Relaxed structures from a DFT study of Ti on In's site at the In core of the 90° Shockley partial in InP (F-43m)

They can include metastable forms and reference structures, such as a clean host or a free molecule. Learned potentials proposed many of the starting structures, and made any amorphous part.

The defect in the dipole's cell (In287P288Ti, charge +3), relaxed in r2SCAN:
576
Lattice="20.4103 -20.5032 0.021 22.9027 20.5032 -0.0398 0 0 16.707" pbc="T T T"
In 23.593 -16.639 0.02
P 23.502 -14.087 0.009
P 11.416 -10.679 0.025
P 28.303 -7.252 -0.001
In 8.958 -6.416 0.022
In 30.705 -6.423 0.018
P 8.874 -3.853 0.026
P 30.785 -3.859 0.005
P 37.7 -3.928 -0.002
In 3.965 -2.984 0.014
In 1.101 0.434 0.008
P 36.88 2.932 -0.006
In 17.37 3.904 -0.01
P 17.434 6.442 -0.001
P 24.595 6.423 -0.012
P 31.878 6.356 0.038
In 34.304 7.238 -0.006
In 19.831 7.287 -0.01
In 27.017 7.266 -0.003
P 12.643 9.796 -0.016
P 19.841 9.834 -0.001
P 27.05 9.828 -0.007
In 15.04 10.634 0.029
In 22.239 10.696 -0.012
In 29.469 10.674 0.009
P 29.442 13.243 -0.011
P 22.188 13.252 -0.016
In 17.396 14.029 -0.006
In 24.591 14.103 -0.02
P 24.463 16.66 -0.035
In 19.646 17.494 -0.031
P 3.533 -0.447 0.073
Ti 8.22 0.431 0.051
In 14.5 0.59 0.15
In 31.863 3.776 0.11
P 15.008 13.179 0.085
In 33.19 -3.084 0.286
P 33.939 -0.614 0.901
In 12.003 0.602 1.475
P 36.013 -0.629 1.742
In 12.674 -6.328 2.039
P 12.762 -3.735 1.952
In 15.284 -2.944 2.041
P 30.046 -0.495 2
P 15.883 -0.445 2.048
P 22.956 -0.432 2.031
In 25.398 0.45 1.976
In 40.862 0.447 2.048
P 11.409 3.043 2.03
In 6.74 3.886 2.039
In 13.77 3.961 2.037
In 9.053 7.304 2.031
P 17.627 -17.51 2.094
In 20.032 -16.646 2.103
P 19.91 -14.094 2.097
P 27.087 -14.075 2.063
In 15.027 -13.278 2.101
In 22.31 -13.234 2.098
P 15.036 -10.696 2.098
P 22.284 -10.68 2.088
P 29.445 -10.667 2.075
In 31.855 -9.884 2.084
In 10.214 -9.786 2.121
In 17.463 -9.84 2.092
In 24.681 -9.816 2.09
P 31.846 -7.352 2.089
P 17.523 -7.27 2.088
P 24.72 -7.263 2.082
P 10.236 -7.194 2.111
In 19.949 -6.416 2.083
In 27.119 -6.412 2.082
P 20.104 -3.854 2.078
P 27.225 -3.856 2.069
P 5.247 -3.798 2.108
In 36.519 -3.141 2.101
In 22.53 -2.973 2.068
In 29.624 -3.035 2.088
In 7.669 -2.916 2.122
In 4.793 0.449 2.108
In 18.266 0.434 2.063
P 4.384 2.983 2.072
P 18.505 2.984 2.069
P 25.703 2.996 2.056
In 35.543 3.713 2.08
In 28.162 3.826 2.068
In 20.905 3.862 2.07
P 35.505 6.311 2.071
P 21.004 6.415 2.078
P 28.238 6.393 2.079
P 13.835 6.483 2.077
In 30.674 7.232 2.131
In 16.244 7.277 2.083
In 23.408 7.288 2.079
P 16.246 9.815 2.11
P 23.44 9.846 2.079
P 30.703 9.816 2.097
In 18.639 10.67 2.088
In 25.851 10.704 2.081
P 18.591 13.219 2.091
P 25.823 13.269 2.072
In 20.977 14.089 2.075
In 28.238 14.132 2.08
P 20.848 16.644 2.058
In 23.233 17.512 2.053
P 22.866 20.059 2.062
In 34.228 -6.533 2.219
P 7.32 -0.325 2.155
P 33.03 2.883 2.249
P 34.17 -3.998 2.408
In 32.351 0.415 2.646
P 12.323 -0.428 3.857
In 28.827 0.43 4.035
In 37.091 0.426 3.993
In 11.634 -2.9 4.099
P 26.438 -0.434 4.124
P 39.576 -0.438 4.061
In 14.712 0.431 4.104
In 21.821 0.441 4.145
P 14.927 2.986 4.099
P 36.851 2.968 4.15
In 39.289 3.834 4.134
In 17.321 3.853 4.139
In 24.503 3.863 4.148
In 10.236 3.979 4.107
P 10.249 6.505 4.12
P 24.457 16.656 4.144
In 19.646 17.526 4.134
P 21.236 -17.522 4.185
In 23.625 -16.654 4.195
P 16.275 -14.109 4.184
P 23.507 -14.105 4.182
In 18.693 -13.25 4.183
In 25.898 -13.253 4.172
P 11.42 -10.689 4.201
P 18.676 -10.69 4.178
P 25.857 -10.704 4.17
In 28.246 -9.86 4.168
In 13.833 -9.786 4.177
In 21.088 -9.832 4.177
P 21.14 -7.272 4.17
P 28.249 -7.323 4.17
P 13.863 -7.195 4.159
In 30.662 -6.586 4.184
In 16.317 -6.394 4.168
In 23.546 -6.403 4.168
In 9.027 -6.251 4.19
P 30.642 -4.065 4.161
P 37.711 -3.901 4.202
P 16.44 -3.825 4.162
P 23.686 -3.846 4.159
P 9.068 -3.627 4.194
In 3.955 -2.988 4.189
In 18.911 -2.991 4.162
In 26.093 -2.98 4.156
P 19.39 -0.457 4.16
P 3.612 -0.436 4.187
In 1.177 0.435 4.159
P 29.352 2.949 4.18
P 22.078 2.992 4.156
P 7.867 3.096 4.151
P 31.875 6.349 4.244
P 17.409 6.401 4.168
P 24.611 6.423 4.16
In 34.307 7.224 4.167
In 12.647 7.315 4.156
In 19.81 7.263 4.162
In 27.033 7.281 4.163
P 12.641 9.844 4.17
P 19.831 9.814 4.171
P 27.078 9.851 4.164
In 15.053 10.627 4.205
In 22.229 10.685 4.167
In 29.5 10.725 4.175
P 22.184 13.241 4.162
P 29.511 13.313 4.16
In 17.4 14.048 4.185
In 24.585 14.098 4.158
In 31.848 3.768 4.333
P 15.031 13.161 4.261
In 8.352 0.591 4.402
In 32.929 -3.121 4.487
P 32.253 -0.633 5.125
In 10.878 0.657 5.621
P 30.172 -0.63 5.945
P 36.131 -0.502 6.138
In 40.836 0.432 6.147
In 13.785 3.912 6.144
P 20.105 -3.852 6.247
In 29.585 -3.123 6.235
In 22.533 -2.977 6.25
P 15.765 -0.466 6.236
In 18.235 0.434 6.228
In 25.35 0.463 6.242
P 18.468 2.983 6.241
P 25.68 3.006 6.249
P 11.411 3.088 6.175
In 20.891 3.852 6.241
In 28.124 3.856 6.241
P 13.834 6.445 6.23
In 9.056 7.303 6.221
In 23.403 7.272 6.247
P 25.808 13.244 6.244
In 20.979 14.097 6.247
In 28.221 14.097 6.244
P 20.846 16.656 6.225
In 23.233 17.522 6.229
P 22.878 20.074 6.193
P 17.607 -17.52 6.264
In 20.021 -16.662 6.27
P 19.903 -14.106 6.272
P 27.085 -14.062 6.278
In 15.07 -13.232 6.273
In 22.306 -13.248 6.27
P 15.052 -10.662 6.261
P 22.278 -10.692 6.266
P 29.449 -10.664 6.26
In 31.855 -9.864 6.286
In 10.212 -9.779 6.283
In 17.478 -9.824 6.265
In 24.676 -9.831 6.256
P 17.529 -7.26 6.252
P 24.709 -7.278 6.257
P 31.848 -7.33 6.296
P 10.227 -7.183 6.278
In 19.955 -6.413 6.257
In 27.109 -6.444 6.261
In 12.665 -6.326 6.267
P 27.191 -3.892 6.255
P 5.214 -3.847 6.268
P 12.732 -3.728 6.278
In 7.623 -2.95 6.268
In 15.245 -3.009 6.277
In 36.513 -3.049 6.274
P 22.934 -0.435 6.255
In 4.672 0.437 6.331
P 4.386 2.984 6.269
In 35.639 3.838 6.281
In 6.744 3.9 6.266
P 20.993 6.406 6.251
P 28.226 6.416 6.261
P 35.555 6.399 6.257
In 16.235 7.269 6.251
In 30.659 7.261 6.307
P 16.244 9.808 6.292
P 23.432 9.83 6.253
P 30.697 9.838 6.271
In 18.641 10.657 6.259
In 25.845 10.682 6.252
P 18.6 13.205 6.263
In 34.241 -6.522 6.364
P 7.064 -0.443 6.366
P 33.218 2.938 6.431
P 34.195 -3.982 6.483
In 33.849 0.463 6.82
P 10.851 -0.361 8.121
In 29.127 0.437 8.187
In 37.374 0.401 8.169
In 25.886 -13.193 8.348
P 25.874 -10.65 8.348
In 28.273 -9.805 8.345
P 21.14 -7.266 8.349
P 13.889 -7.239 8.334
In 16.334 -6.423 8.348
In 23.551 -6.404 8.347
P 16.481 -3.856 8.342
P 23.696 -3.841 8.339
In 18.934 -3 8.339
In 26.104 -2.958 8.337
In 11.305 -2.916 8.297
P 19.33 -0.455 8.339
P 39.767 -0.453 8.283
P 26.634 -0.43 8.254
In 21.756 0.442 8.329
In 15.068 0.681 8.32
P 36.883 2.932 8.347
P 7.933 2.987 8.336
P 22.056 2.989 8.334
P 29.385 2.978 8.307
P 14.903 3.152 8.318
In 39.296 3.847 8.327
In 17.363 3.907 8.332
In 24.483 3.869 8.334
In 10.256 3.95 8.258
P 17.415 6.439 8.347
P 24.592 6.423 8.343
P 10.25 6.476 8.308
In 34.302 7.243 8.348
In 12.653 7.271 8.321
In 19.824 7.278 8.342
P 12.652 9.802 8.338
P 27.054 9.831 8.347
In 22.233 10.69 8.341
P 22.185 13.248 8.337
P 29.452 13.255 8.341
In 17.399 14.031 8.347
In 24.589 14.1 8.333
P 24.464 16.658 8.317
In 19.648 17.494 8.322
P 21.222 -17.522 8.362
In 23.608 -16.648 8.367
P 16.281 -14.096 8.364
P 23.509 -14.094 8.359
In 18.7 -13.243 8.363
P 11.412 -10.672 8.378
P 18.676 -10.681 8.357
In 13.839 -9.817 8.356
In 21.09 -9.827 8.354
P 28.305 -7.256 8.35
In 8.962 -6.366 8.371
In 30.706 -6.423 8.372
P 30.786 -3.86 8.358
P 37.702 -3.927 8.351
P 8.882 -3.792 8.374
In 3.968 -2.987 8.364
P 3.555 -0.446 8.427
In 1.121 0.43 8.359
In 8.308 0.435 8.401
P 31.878 6.357 8.392
In 27.017 7.268 8.351
P 19.834 9.826 8.352
In 15.047 10.639 8.381
In 29.474 10.685 8.362
P 15.011 13.182 8.438
In 31.864 3.777 8.464
In 33.191 -3.084 8.64
P 33.941 -0.614 9.255
P 36.015 -0.63 10.095
P 12.728 -3.756 10.318
In 25.383 0.448 10.337
In 11.505 0.654 10.316
P 17.631 -17.51 10.446
P 19.914 -14.096 10.449
P 27.079 -14.052 10.425
In 22.315 -13.237 10.447
P 15.035 -10.694 10.449
P 22.287 -10.683 10.44
P 29.448 -10.662 10.43
In 31.859 -9.885 10.438
In 17.463 -9.837 10.447
In 24.685 -9.822 10.442
P 31.848 -7.353 10.442
P 17.52 -7.266 10.449
P 24.724 -7.268 10.435
In 19.948 -6.416 10.438
In 27.121 -6.417 10.434
In 12.662 -6.349 10.398
P 20.099 -3.851 10.437
P 27.228 -3.861 10.422
In 15.236 -3.003 10.396
In 22.529 -2.976 10.423
In 29.626 -3.037 10.442
P 15.729 -0.452 10.441
P 30.051 -0.497 10.353
P 22.934 -0.433 10.401
In 18.208 0.434 10.433
In 40.867 0.446 10.399
P 4.392 2.981 10.428
P 18.465 2.982 10.423
P 25.697 2.993 10.409
P 11.362 3.145 10.416
In 35.545 3.713 10.432
In 28.158 3.824 10.421
In 6.739 3.914 10.396
In 20.885 3.856 10.422
P 35.506 6.311 10.421
P 20.989 6.409 10.432
P 28.235 6.391 10.433
P 13.825 6.464 10.43
In 9.049 7.309 10.389
In 16.237 7.268 10.446
In 23.398 7.28 10.432
P 23.432 9.839 10.433
In 18.636 10.664 10.443
In 25.845 10.695 10.433
P 18.589 13.214 10.445
P 25.815 13.259 10.425
In 20.976 14.086 10.428
In 28.229 14.12 10.43
P 20.848 16.642 10.412
In 23.234 17.51 10.405
P 22.872 20.059 10.412
In 20.037 -16.649 10.453
In 15.028 -13.277 10.453
In 10.207 -9.782 10.472
P 10.219 -7.187 10.464
P 5.232 -3.816 10.463
In 36.521 -3.142 10.455
In 7.646 -2.924 10.492
In 4.803 0.444 10.476
In 13.775 3.941 10.469
In 30.671 7.231 10.485
P 16.241 9.807 10.464
P 30.699 9.815 10.451
In 34.23 -6.533 10.573
P 7.279 -0.372 10.6
P 33.032 2.883 10.602
P 34.171 -3.998 10.762
In 32.355 0.415 11
In 37.092 0.425 12.344
P 12.303 -0.482 12.414
P 39.576 -0.439 12.411
In 28.829 0.428 12.385
P 21.235 -17.522 12.541
In 23.623 -16.65 12.539
P 16.275 -14.109 12.535
P 23.506 -14.102 12.537
In 18.693 -13.251 12.533
In 25.895 -13.247 12.534
P 11.419 -10.691 12.548
P 18.677 -10.691 12.53
P 25.856 -10.699 12.53
In 28.246 -9.858 12.523
In 13.834 -9.79 12.531
In 21.089 -9.834 12.527
P 21.142 -7.275 12.521
P 28.25 -7.322 12.524
P 13.862 -7.199 12.515
In 30.663 -6.587 12.537
In 16.311 -6.382 12.527
In 23.548 -6.407 12.52
P 30.644 -4.066 12.515
P 23.688 -3.85 12.511
P 16.423 -3.803 12.524
In 3.951 -2.987 12.541
In 11.594 -2.982 12.478
In 18.899 -2.985 12.516
In 26.094 -2.985 12.507
P 3.603 -0.435 12.549
P 19.294 -0.439 12.546
P 26.44 -0.439 12.473
In 1.169 0.435 12.517
In 21.756 0.438 12.499
P 29.351 2.947 12.532
P 14.923 3.001 12.511
P 22.061 2.986 12.504
P 36.851 2.968 12.502
P 7.846 3.114 12.521
In 39.289 3.834 12.485
In 17.33 3.859 12.524
In 24.491 3.857 12.498
P 17.402 6.404 12.532
P 24.604 6.418 12.512
P 10.241 6.526 12.49
In 34.307 7.222 12.517
In 12.649 7.307 12.523
In 19.806 7.262 12.523
In 27.027 7.276 12.517
P 12.642 9.837 12.523
P 19.828 9.812 12.527
P 27.073 9.846 12.517
In 22.226 10.683 12.522
In 29.495 10.718 12.531
P 22.182 13.24 12.516
P 29.501 13.305 12.515
In 17.399 14.046 12.539
In 24.583 14.097 12.511
P 24.454 16.655 12.499
In 19.646 17.525 12.487
In 9.016 -6.27 12.56
P 37.711 -3.903 12.556
P 9.038 -3.642 12.569
In 14.684 0.469 12.584
In 10.208 4.01 12.553
P 31.875 6.347 12.596
In 15.053 10.624 12.562
P 15.03 13.158 12.615
In 31.848 3.767 12.685
In 32.93 -3.122 12.84
In 8.322 0.606 12.758
P 32.254 -0.633 13.478
In 10.759 0.623 14.122
P 30.173 -0.63 14.296
P 36.131 -0.502 14.491
In 40.827 0.432 14.5
P 22.867 20.073 14.548
P 17.603 -17.52 14.617
In 20.015 -16.66 14.622
P 19.9 -14.105 14.625
P 27.081 -14.06 14.645
In 15.07 -13.234 14.625
In 22.302 -13.246 14.623
P 15.054 -10.665 14.614
P 22.277 -10.69 14.619
P 29.446 -10.657 14.619
In 31.854 -9.865 14.639
In 10.215 -9.795 14.635
In 17.478 -9.822 14.614
In 24.674 -9.828 14.614
P 17.53 -7.258 14.601
P 24.709 -7.277 14.612
P 31.848 -7.331 14.649
P 10.232 -7.202 14.633
In 19.956 -6.411 14.606
In 27.109 -6.443 14.614
In 12.671 -6.34 14.63
P 20.103 -3.852 14.593
P 27.191 -3.892 14.608
P 5.218 -3.828 14.625
P 12.746 -3.74 14.64
In 29.586 -3.123 14.588
In 22.53 -2.979 14.597
In 36.513 -3.049 14.628
In 15.252 -2.938 14.643
P 22.924 -0.436 14.584
In 25.342 0.461 14.581
P 4.372 2.998 14.629
P 18.478 2.977 14.607
P 25.676 3.004 14.596
P 11.418 3.05 14.56
In 20.892 3.849 14.598
In 35.638 3.837 14.633
In 6.73 3.904 14.637
In 13.807 3.896 14.61
In 28.121 3.853 14.591
P 13.826 6.434 14.594
P 20.995 6.405 14.606
P 28.224 6.413 14.612
P 35.555 6.398 14.608
In 9.051 7.313 14.594
In 16.229 7.261 14.626
In 23.403 7.273 14.601
P 16.241 9.802 14.648
P 23.435 9.833 14.606
P 30.696 9.832 14.625
In 18.637 10.655 14.617
In 25.847 10.687 14.605
P 18.598 13.203 14.617
P 25.812 13.251 14.598
In 20.977 14.096 14.601
In 28.225 14.107 14.599
P 20.843 16.654 14.58
In 23.23 17.522 14.583
In 34.24 -6.523 14.718
In 7.63 -2.941 14.663
P 15.646 -0.393 14.749
In 18.116 0.437 14.651
In 4.633 0.456 14.692
In 30.658 7.256 14.66
P 34.195 -3.982 14.836
P 7.058 -0.396 14.848
P 33.218 2.937 14.783
In 33.849 0.462 15.174
P 10.414 -0.498 16.462
In 29.127 0.437 16.536
In 37.371 0.401 16.524
In 11.292 -2.975 16.643
P 39.763 -0.453 16.638
P 26.634 -0.429 16.595
P 21.212 -17.519 16.716
P 16.279 -14.097 16.718
In 18.697 -13.242 16.716
In 25.881 -13.192 16.712
P 18.675 -10.681 16.708
P 25.872 -10.649 16.706
In 13.842 -9.821 16.711
In 21.088 -9.826 16.707
In 28.27 -9.8 16.703
P 21.139 -7.265 16.699
P 13.898 -7.245 16.691
In 16.338 -6.413 16.697
In 23.549 -6.4 16.7
P 16.487 -3.853 16.685
P 23.694 -3.838 16.689
In 18.935 -2.996 16.689
In 26.102 -2.956 16.688
P 19.361 -0.46 16.671
In 21.769 0.444 16.666
P 7.925 2.86 16.684
P 22.068 2.99 16.686
P 29.384 2.978 16.659
P 14.985 3.095 16.694
In 39.293 3.848 16.681
In 10.269 3.899 16.656
In 24.489 3.87 16.686
P 10.236 6.438 16.662
In 12.64 7.261 16.683
